calcium fluoride (CaF₂) (space group Fm-3m), substitutional Br on the F site by r2SCAN with HSE06 band edges (remark: a further charge may be stable) -> most positive stable charge 2 e
tausonite (STO), Li at an interstitial site by DD-RSH-CAM (remark: a lower state may be missing; this method missed its lab check) -> most positive stable charge 1 e, minimum stable charge q_min 0.00 e